Formula & Space group & System & Theory & Remark & (+1/0) charge transition level above the VBM [eV] & (+1/0) charge transition level below the CBM [eV] \\
\hline
CuAu-ordered GaAlAs$_{2}$ & P$\bar{4}$m2, no. 115 & Nb at the Al position, alloy with an ordered atomic arrangement & HSE06 hybrid DFT & less sure for a partly filled d or f shell & 0.52 & 1.33 \\